DFT results

uncovered W(110) surface, reaction W(CO)6 → W(CO)5* + CO* (dissociative adsorption), cell cross-section 1.13 nm² parallel to the surface / rev-vdW-DF2//r2SCAN+rVV10 (remark: r2SCAN+rVV10 missed its lab check on barriers; a barrierless path may exist; a higher saddle may lie on the way; a lower path may exist; the saddle covers only a later part of the step) / Ea from the start of the path: 0.23 eV / ETS − E(separated reactants): -4.54 eV / activation energy for the back reaction: 0.56 eV
4H-SiC(0001), with one H on each top Si atom, reaction Si-H* + HfCl4 → Si-Cl* + HfHCl3, 0.98 nm² cell / r2SCAN+rVV10 (remark: this method missed its lab check on barriers; on the hexagonally stacked one of this polytype's two terraces) / activation energy from the adsorbed state: 1.60 eV / energy of the transition state with respect to the separated reactants: 1.28 eV